DFT results

intermetallic MgHfNiZn (110) surface (F-43m, #216), 4.4 Å thick layer by LDA (remark: doubtful) → density of states within about 0.2 eV of the Fermi level 0.801 states/eV per atom
WInO4 (Cmmm) by r2SCAN+rVV10 → density of states within about 0.2 eV of the Fermi level 0.180 states/eV per atom
intermetallic Mg5Pd4Sn (P4/mmm, #123) by PBEsol → density of states within about 0.2 eV of the Fermi level 0.333 states/eV per atom
intermetallic Nb5Bi (100) surface (Cmmm, #65), 4.6 Å thick layer by HSE06 (remark: doubtful) → density of states within about 0.2 eV of the Fermi level 0.601 states/eV per atom
intermetallic La5RuSn2, (010) film, thickness: approx. 12 Å, indexing: ordered cell by PBEsol → density of states within about 0.2 eV of the Fermi level 0.981 states/eV per atom
intermetallic Ru2CoAl3 (101) surface (P4/mmm, #123), 11.1 Å thick layer by PBEsol → density of states within about 0.2 eV of the Fermi level 0.755 states/eV per atom
manganese germanide (Mn2Ge) (P63/mmc, #194) by HSE06 → density of states within about 0.2 eV of the Fermi level 0.313 states/eV per atom, spin polarisation near the Fermi level -26.26 %, largest spin moment on one atom 3.506 μB
hexagonal Si2Ta (11-20) surface, 5.6 Å thick layer by r2SCAN → density of states within about 0.2 eV of the Fermi level 0.520 states/eV per atom
SnSbTe3 (P21/m) by LDA → density of states within about 0.2 eV of the Fermi level 0.471 states/eV per atom
intermetallic Zr5RhZn4 (P4/mmm, #123) by r2SCAN → density of states within about 0.2 eV of the Fermi level 0.475 states/eV per atom
hafnium palladium copper silicide (HfPdCuSi2) (I-4m2, #119) by LDA → density of states within about 0.2 eV of the Fermi level 0.269 states/eV per atom
intermetallic Hf5NbRu4 (101) surface (P4/mmm, #123), 12.6 Å thick layer by r2SCAN+rVV10 → density of states within about 0.2 eV of the Fermi level 0.509 states/eV per atom